First-principles data

Sn2As2Te5 [P-3m1, #164] (ε_biax = +2% in the (0001) plane) was studied in r2SCAN+rVV10, where its strain perpendicular to the (0001) plane equals -2.473 %.
Within r²SCAN, CSi3 [P-6m2, #187] (ε_biax = +0.75% in the (0001) plane) is found to have a strain perpendicular to the (0001) plane of -0.231 %.